{"formula": "Zr4N3O", "sg": "Cmmm", "xc": "r²SCAN", "D(E) averaged from about 0.2 eV below to about 0.2 eV above EF [states/eV per atom]": 0.347}